1. LiMgRhCl6 (R3): DFT (r2SCAN) calculated density 2.89 g/cc, decomposition energy (negative if stable) -7 meV/atom, E_coh 3.42 eV per atom
2. Ra2BaI6 (P-3m1): r2SCAN+rVV10 calculated density 5.12 g/cc, decomposition energy (negative if stable) 34 meV/atom, E_coh 3.63 eV per atom
3. Na2CoO3 (C2/m, No. 12), double counting: following, kelvin: 600: PBEsol+DMFT at 600 K magnetic-ion contribution to the states at the poorer edge of the DMFT gap (0 if there is no gap or a wide band sets it) 0.0 %
4. MnReBr6 (Imm2): r2SCAN+U+rVV10 volume per atom 28.8 Å3/atom
5. CsFeSe2 (C2/m, No. 12): hybrid DFT (HSE06) calculated band gap Eg 2.05 eV
6. SrCaOs4As4 (P4/mmm, No. 123), spin polarization neglected: DFT (r2SCAN) bulk modulus K 96 GPa
7. TlCuSb2Te4 (Cmc21), temperature: 300, doping: 20: DFT (r2SCAN) two-signed Seebeck coefficient at 300 K 0 μV/K
8. ScPtSi2 (Pnma, No. 62): DFT (r2SCAN) calculated density 7.25 g/cc, decomposition energy (negative if stable) 50 meV/atom, E_coh 5.66 eV per atom, Fermi-level density of states 0.37 per eV per atom